Computed values

Task: estimate the r²SCAN+rVV10 result for tetragonal thallium mercury tin telluride Tl2HgSnTe4 (space group #121).
Answer: net moment 0.0 μB/atom

Task: estimate the r²SCAN result for rhombohedral Ti8C2N3 (space group #166).
Answer: net moment 0.0 μB/atom

Q: What does r²SCAN give for Fe3CoAl4 (space group I4/mmm) (remark: the magnetic order is undecided)?
A: The net moment is 0.4 μB/atom.

Q: What does r²SCAN give for Li2Ag5Cd5 (space group C2/m)?
A: The net moment is 0.0 μB/atom.

Task: estimate the r²SCAN+U result for spinel cadmium iron oxide (space group #227).
Answer: net moment 0.0 μB/atom

Q: What does r²SCAN give for orthorhombic intermetallic Mn2Ir (space group #63)?
A: The net moment is 0.0 μB/atom.

Q: What does HSE give for tetragonal sodium indium tin selenide NaInSnSe4 (space group #82)?
A: The net moment is 0.0 μB/atom.

Q: What does r²SCAN give for cubic aluminum silicide Al12Si (space group #204)?
A: The net moment is 0.0 μB/atom.

Q: What does HSE06+D3 give for trigonal In2Mg2TeS4 (space group #164)?
A: The net moment is 0.0 μB/atom.

Q: What does r²SCAN+rVV10 give for monoclinic BiTeS3 (space group #11)?
A: The net moment is 0.0 μB/atom.

Task: estimate the r²SCAN+rVV10 result for orthorhombic erbium gallium sulfide Er2GaS (space group #63) (remark: 4f moments left out).
Answer: net moment 0.0 μB/atom

Task: estimate the HSE06+D3 result for chalcopyrite copper gallium ditelluride.
Answer: net moment 0.0 μB/atom

Q: What does r²SCAN give for Ti2SiC MAX phase?
A: The net moment is 0.0 μB/atom.

Task: estimate the r²SCAN result for orthorhombic intermetallic Ba2PtZn (space group #38).
Answer: net moment 0.0 μB/atom

Task: estimate the r²SCAN result for hexagonal CsCaCO3F (space group #189).
Answer: net moment 0.0 μB/atom

Q: What does r²SCAN+rVV10 give for elemental rhodium?
A: The net moment is 0.0 μB/atom.